First-principles data

r2SCAN+U gives BaCaF7V in P2_1/c, No. 14 a magnitude of e²qQ/h at the Ca site of 2.49 MHz, a highest pure quadrupole resonance frequency of calcium of 0.527 MHz, a principal component of the electric field gradient at the vanadium site of -9.39 ×10²¹ V/m², a V-site field-gradient asymmetry parameter of 0.35, a magnitude of e²qQ/h at the V site of 11.8 MHz and a highest pure quadrupole resonance frequency of vanadium of 2.50 MHz.